Computed values

compound, symmetry, theory, result
Ca2Ag3ZnSn4, No. 115, r2SCAN, formation energy per atom -0.31 eV/atom
PbZr4S8, No. 166, r2SCAN+rVV10, formation energy per atom -1.63 eV/atom
Ca3Pt2Bi3, No. 63, r2SCAN+rVV10, R(450 nm) 45 %; R(550 nm) 43 %; R(633 nm) 47 %; R(650 nm) 48 %
SrIrAlSi2, No. 119, r2SCAN, resistivity–mean free path product along the worst axis 42.0 ×10⁻¹⁶ Ω m²